compound & symmetry & system & method & remark & result & expt. \\
\hline
Y3Sc2AlN6 & P3m1, trigonal & ordered, space group P3m1, 21% unlike pairs & PBE & - & E_rel (reference: P3m1 ordering, 29% unlike pairs) 3.206 meV/atom & - \\
Mg6ZnO7 & C2/m, monoclinic & ε_biax = -1% in the (100) plane & PBEsol & - & atomic volume 9.2 A^3/atom & - \\
MgPbN2 & R-3m, rhombohedral & - & WC & - & stiffness matrix element C44 82.99 GPa; VRH Poisson's ratio 0.208; polycrystalline longitudinal sound velocity 5.566 km/s; transverse wave speed c_T in a polycrystalline solid 3.378 km/s; elastic Debye temperature θ_D 475.4 K & - \\
trirutile-type Li2MoF6 & P42/mnm & - & RPBE & - & magnetic moment 0.22 μB/atom & - \\
Pb5SSe4 & Immm, orthorhombic & +1.2% axial strain in the [001] direction & r2SCAN & - & theoretical lowest direct bandgap 0.672 eV & - \\
Lu2InGaO6 & R3 & - & PBE & - & atomic volume 12.9 A^3/atom & - \\
HfZrNb2O8 & I-4, tetragonal & - & SevenNet-0 (machine-learned potential) & without LO-TO splitting & ω_max(Γ) 628 cm^-1 & - \\
Pb2ZrTiO6 & P4mm & - & LDA & - & atomic volume 13.1 A^3/atom & - \\
forsterite (Mg2SiO4) & Pnma & +0.75% uniaxial strain along [100] & r2SCAN & - & longest Mg–neighbour distance in the first coordination sphere 2.204 Å; average strain perpendicular to the loading direction -0.154 % & - \\
ScTaGe2Te2 & P4mm, tetragonal & - & PET-OMat-S (machine-learned potential) & - & bulk modulus B_0 84 GPa & - \\
trigonal Se & P3121 & -1% uniaxial strain along [11-20] & PBE+D3+SOC & doubtful: it relaxed to a cell whose proportions differ from the given one's by over 8% & harmonic mean of the directional hole effective masses 0.145 m_0; E_strained − E_unstrained 0.147 meV/atom; uniaxial stress (+ tensile, − compressive) -0.244 GPa & unstrained Se (trigonal, P3121): hole mass = 1.4 m_e (density-of-states) \\
HfGe2SiO8 & Pm, monoclinic & at the lattice parameters of HfSn2SiO8 & r2SCAN & - & harmonic mean of the directional hole effective masses 1.771 m_0 & - \\
HfWO4 & P21/c, monoclinic & -0.5% axial strain in the [010] direction & LDA & - & longest Hf–neighbour distance in the first coordination sphere 2.124 Å; average strain perpendicular to the loading direction 0.201 % & - \\
TiMoS3Se & P3m1, trigonal & -1.5% axial strain in the [11-20] direction & LDA & - & theoretical electronic band gap 0.00 eV & - \\
CoPtAsI & P3m1, trigonal & - & PBE & - & E_f 0.10 eV atom⁻¹ & - \\
Ag4InBi & P-6m2 & - & r2SCAN & - & E_f 0.12 eV atom⁻¹ & - \\